Calculated properties

At the r2SCAN level, tetragonal Ga₅HfRh (space group P4/mmm, tetragonal) shows an E_form of -0.48 eV per atom.
At the PBE level, tetragonal SiTa₂Zr (space group I4₁/amd, tetragonal) shows an E_form of -0.50 eV per atom.
At the r²SCAN+rVV10 level, PaCl4F (space group P-1) shows an E_form of -2.53 eV per atom.
According to r2SCAN, U2TaC2 (space group C2/m) has an E_form of -0.44 eV per atom.
At the r2SCAN level, orthorhombic Ca₂FeGaO₅ (space group Ima2, orthorhombic) shows an E_form of -2.53 eV per atom.
At the r2SCAN level, tetragonal Ag₂InSr₂ (space group P4/mbm, tetragonal) shows an E_form of -0.34 eV per atom.
At the HSE06 level, triclinic sodium trifluoromanganate (space group P1, triclinic) shows an E_form of -2.88 eV per atom.
According to r2SCAN, hexagonal nickel monoselenide (space group P6₃/mmc, hexagonal) has an E_form of -0.31 eV per atom. When NiSe (phase not stated) is measured, the formation enthalpy is -74.9 kJ/mol (298 K).